{"formula": "boron phosphide", "case": "(110)-oriented slab, t ≈ 10 Å, outermost P atoms replaced with Sb", "xc": "PBE", "DOS within ~0.2 eV of EF [states/eV per atom]": 0.182}
{"formula": "TaNbWC3 (010)", "sg": "Imm2", "case": "6.7 Å thick film", "xc": "PBE", "DOS within ~0.2 eV of EF [states/eV per atom]": 0.492}
{"formula": "PtTe", "sg": "R-3m", "case": "isolated sheet, layer number N = 1", "xc": "rev-vdW-DF2", "DOS within ~0.2 eV of EF [states/eV per atom]": 0.581}
{"formula": "MgNSe3", "sg": "R-3", "xc": "rev-vdW-DF2", "DOS within ~0.2 eV of EF [states/eV per atom]": 0.166}
{"formula": "tantalum digermanide", "case": "(0001)-oriented slab, t ≈ 11 Å, outermost Ge atoms replaced with As", "xc": "PBE", "DOS within ~0.2 eV of EF [states/eV per atom]": 0.328}
{"formula": "VPt2Se6", "sg": "C2/m", "case": "isolated sheet, layer number N = 1", "xc": "PBE+D3(BJ)", "DOS within ~0.2 eV of EF [states/eV per atom]": 0.584, "spin polarisation in the vicinity of the Fermi level [%]": 76.26, "maximum atom-resolved spin moment [μB]": 1.221}
{"formula": "SnGe", "sg": "P-6m2", "case": "(0001) surface, 14.4 Å film, hydrogen-capped", "xc": "PBEsol", "DOS within ~0.2 eV of EF [states/eV per atom]": 0.028}
{"formula": "TiNbC", "sg": "P3m1", "xc": "PBE", "DOS within ~0.2 eV of EF [states/eV per atom]": 0.968, "mean Fermi speed [10⁵ m/s]": 2.621}
{"formula": "SnSTe", "sg": "P3m1", "case": "sheet, 3 layers", "xc": "r2SCAN+D3(BJ)", "DOS within ~0.2 eV of EF [states/eV per atom]": 0.241}
{"formula": "zirconium diphosphide (010)", "sg": "Pnma", "case": "7.0 Å thick film", "xc": "RPBE", "remark": "doubtful", "DOS within ~0.2 eV of EF [states/eV per atom]": 0.269}
{"formula": "PtCrSb2", "case": "(10-10)-oriented slab, t ≈ 7 Å, outermost Sb atoms replaced with P", "xc": "LDA", "DOS within ~0.2 eV of EF [states/eV per atom]": 0.652, "spin polarisation in the vicinity of the Fermi level [%]": 19.69, "maximum atom-resolved spin moment [μB]": 2.844}
{"formula": "MnFe", "case": "(101)-oriented slab, ~8 Å slab cut parallel to {111} of the cubic parent structure, with Pd occupying the outermost Mn sites", "xc": "PBE", "remark": "doubtful: the cells may be in different spin or electronic states, so their differences needn't come from the stated change", "DOS within ~0.2 eV of EF [states/eV per atom]": 1.126}
{"formula": "indium(III) telluride", "sg": "R-3m", "xc": "r2SCAN+rVV10", "DOS within ~0.2 eV of EF [states/eV per atom]": 0.222}
{"formula": "dinickel boride (101)", "sg": "I4/mcm", "case": "6.4 Å thick film", "xc": "vdW-DF-cx", "DOS within ~0.2 eV of EF [states/eV per atom]": 0.655}
{"formula": "PdNiGeSi (001)", "sg": "P21", "case": "16.7 Å thick film", "xc": "PBEsol", "DOS within ~0.2 eV of EF [states/eV per atom]": 0.394}
{"formula": "Sc3CoC4 (100)", "sg": "Immm", "case": "8.5 Å thick film", "xc": "r2SCAN", "DOS within ~0.2 eV of EF [states/eV per atom]": 0.532}
{"formula": "ThCo2As2", "sg": "P4/nmm", "case": "(100) surface, 6.2 Å film", "xc": "PBEsol", "DOS within ~0.2 eV of EF [states/eV per atom]": 0.946, "spin polarisation in the vicinity of the Fermi level [%]": -2.65, "maximum atom-resolved spin moment [μB]": 0.234}
{"formula": "Ta2NbSi6", "sg": "C222", "xc": "rev-vdW-DF2", "DOS within ~0.2 eV of EF [states/eV per atom]": 0.340}
{"formula": "ordered TaW1.5Mo0.5 (010)", "sg": "Cmm2", "case": "6.8 Å thick film", "xc": "optB88-vdW", "DOS within ~0.2 eV of EF [states/eV per atom]": 0.891}
{"formula": "AuAg6", "sg": "R-3", "xc": "PBEsol", "DOS within ~0.2 eV of EF [states/eV per atom]": 0.256}
{"formula": "HfZrTi2N4", "sg": "I4/mmm", "case": "(100) surface, 4.4 Å film", "xc": "PBE", "DOS within ~0.2 eV of EF [states/eV per atom]": 0.441}
{"formula": "PtPb", "case": "(10-10) film, about 11 Å thick, with Sb for the outermost Pb", "xc": "PBEsol", "remark": "doubtful: the k-mesh, or the interpolation on it, may be too coarse", "DOS within ~0.2 eV of EF [states/eV per atom]": 0.534}
{"formula": "Ni2TlS2", "case": "(101)-oriented slab, t ≈ 7 Å, outermost S atoms replaced with Te", "xc": "r2SCAN", "DOS within ~0.2 eV of EF [states/eV per atom]": 0.971}
{"formula": "In", "sg": "P63/mmc", "case": "(0001) surface, 13.8 Å film", "xc": "r2SCAN+rVV10", "DOS within ~0.2 eV of EF [states/eV per atom]": 0.504}